Calculated properties

interstitial H near the interface of nitrided SiO2 on the polar faces of 4H-SiC, 3.5 Å into the amorphous SiO2 from interface 1, the Si face, (0001), of 4H-SiC against nitrided SiO2, bonded to 1 O at charge +1, bonded to 1 Si at charge -1 by TASK (remark: one site in one model; a metastable level in HSE06; its depth differs with its charge; the same calculation in HSE06 missed its lab check) -> transition level above valence band of 4H-SiC (+1/0) 2.38 eV
interstitial H near the interface of Al2O3 on 4H-SiC(0001), 3.7 Å into the amorphous Al2O3 from interface 1, the Si face, (0001), of 4H-SiC against Al2O3, bonded to 1 O at charge +1, bonded to 2 Al at charge -1 by TASK (remark: one site in one model; a metastable level in HSE06; its depth differs with its charge; the same calculation in HSE06 missed its lab check) -> transition level above valence band of 4H-SiC (0/-1) 0.15 eV